Within r2SCAN, a Ga vacancy holding 2 added H near the Al2O3-on-GaN(0001) interface (0.8 Å into the GaN from interface 1, the Ga face, (0001), of GaN against Al2O3) (remark: one site in one model; includes a wider rearrangement of the stack; not checked against measurements) is found to have an E_b(2 H), free-atom reference, positive if bound, E_F at E_C(GaN) of 7.73 eV.

an O vacancy with added 2 H near the interface of orthorhombic HfO2(100) on amorphous SiO2 (0.7 Å into the orthorhombic HfO2 from interface 1) was studied in r2SCAN (remark: one site in one model; a lower state of another sort isn't counted; not checked against measurements), where its binding energy against dissociation into 2 free H atoms (positive = bound), with charge +2 conserved equals 5.40 eV and its binding energy (positive if bound) relative to 2 free H atoms (Fermi level at mid-gap of orthorhombic HfO2) equals 5.40 eV.